DFT results

## H2(ads) → 2 H(ads) on acac-covered Ru(0001) (1.9 ligands nm⁻²), 1.59 nm² cell, acac: acetylacetonate
rev-vdW-DF2 results
remark: this method missed its lab check on clean surfaces' barriers; the clean surface's cell may differ in width
ΔEa,app (covered − clean), with gas-phase reference states: 0.19 eV

## Co(CH2CHCH2)(CO)3* → Co(CH2CHCH)(CO)3* + H* on Si-precovered Co/Si-terminated CoSi(100) (14.1 Si/nm²), slab cell with a surface area of 1.56 nm²
optB88-vdW//rev-vdW-DF2 results
remark: the same calculation in rev-vdW-DF2 missed its lab check on clean surfaces' barriers; the surface itself rearranges; the clean surface was searched harder than the layer; the clean surface's cell may differ in width; it binds differently on the clean surface
ΔEa,app (covered − clean), with gas-phase reference states: 1.41 eV

## bond-breaking step MoOF* → MoF* + O* on carbon-precovered molybdenum (110), 8.9 C nm⁻², slab cell with a surface area of 1.12 nm²
rev-vdW-DF2 results
remark: this method missed its lab check on clean surfaces' barriers; the layer has a lower arrangement that the search missed; the surface itself rearranges; the layer rearranges into a higher form than its reference, and a lower one may exist; may include a further rebuilding of the surface
ΔEa,app (covered − clean), with gas-phase reference states: -1.39 eV

## the reaction Si2H6* → SiH3SiH2* + H* on Si-terminated tetragonal MoSi2(112) precovered with 16.9 Si per nm², 1.24 nm² cell
r²SCAN+rVV10//rev-vdW-DF2 results
remark: the same calculation in rev-vdW-DF2 missed its lab check on clean surfaces' barriers; the layer has a lower arrangement that the search missed; the surface itself rearranges; counts from the reactant's rearranged layer; it binds differently on the clean surface
ΔEa,app (covered − clean), with gas-phase reference states: -0.08 eV

## OH(a) → H(a) + O(a) on the (111) face of iridium precovered with oxygen at 9.7 atoms/nm², slab cell with a surface area of 1.03 nm²
rev-vdW-DF2 results
remark: this method missed its lab check on clean surfaces' barriers; the barrier may be too high, as the path starts above the reactants' lowest state; the layer rearranges into a higher form than its reference, and a lower one may exist; the search may have missed a lower arrangement of the layer
ΔEa,app (covered − clean), with gas-phase reference states: 1.25 eV

## the reaction Ni(CO)4* → Ni(CO)3* + CO* on Al/Ni-terminated NiAl(110) precovered with 12.8 Al per nm², 0.94 nm² cell
rev-vdW-DF2 results
remark: this method missed its lab check on clean surfaces' barriers; the saddle has no imaginary mode on a rigid slab; the surface itself rearranges; it binds differently on the clean surface
ΔEa,app (covered − clean), with gas-phase reference states: 0.10 eV

## reaction RhCp(CO)2* → Rh(cyclo[CCHCHCHCH])(CO)2* + H* on Rh(111) precovered with 5.7 CO per nm², slab cell with a surface area of 1.57 nm²
RPBE//rev-vdW-DF2 results
remark: the barrier may be too high, as the path starts above the reactants' lowest state; the clean surface's value is doubtful; the clean surface's cell may differ in width
ΔEa,app (covered − clean), with gas-phase reference states: 0.56 eV

## H2O* → OH* + H* on Si-terminated CoSi2(111) with 16.1 Si/nm² preadsorbed, slab cell with a surface area of 1.12 nm²
RPBE//rev-vdW-DF2 results
remark: it binds differently on the clean surface
ΔEa,app (covered − clean), with gas-phase reference states: 0.09 eV

## the reaction CH* → C* + H* on Ni/Si-terminated NiSi(111) precovered with 7.8 Si per nm², 1.16 nm² cell
rev-vdW-DF2 results
remark: this method missed its lab check on clean surfaces' barriers
ΔEa,app (covered − clean), with gas-phase reference states: 0.09 eV

## reaction Cu(dmap)2* → Cu(dmap)* + dmap* on Al-terminated θ-CuAl2(001) precovered with 5.5 CH3 per nm², 1.83 nm² cell, dmap: 1-dimethylamino-2-propoxide
optB88-vdW//rev-vdW-DF2 results
remark: the same calculation in rev-vdW-DF2 missed its lab check on clean surfaces' barriers; the surface itself rearranges; the layer rearranges into a higher form than its reference, and a lower one may exist; it binds differently on the clean surface
ΔEa,app (covered − clean), with gas-phase reference states: 0.96 eV

## reaction TiCpCl* → TiCl* + (Cp)* on Si-terminated C54-TiSi2(111) precovered with 8.8 Si per nm², slab cell with a surface area of 1.36 nm²
r²SCAN+rVV10//rev-vdW-DF2 results
remark: the same calculation in rev-vdW-DF2 missed its lab check on clean surfaces' barriers; the saddle is mainly another motion than the bond's breaking; the clean surface's value is doubtful
ΔEa,app (covered − clean), with gas-phase reference states: -0.21 eV